Computed values

CdSnAsSb (#160); BEEF-vdW; density of electronic states g(E) within roughly 0.2 eV on either side of the Fermi level 0.082 states/eV per atom
L21 MnCo2Ge, P = 7.5 GPa; PET-OMat-S (machine-learned potential) (remark: without LO-TO splitting); highest optical phonon frequency at Γ 282 cm⁻¹
Mg3HgS3Se (#8); PET-MAD-S 1.6 (machine-learned potential); bulk modulus B0 54 GPa
Cd2Sn2ZnSe5 (#160); LDA; calculated smallest direct gap 0.759 eV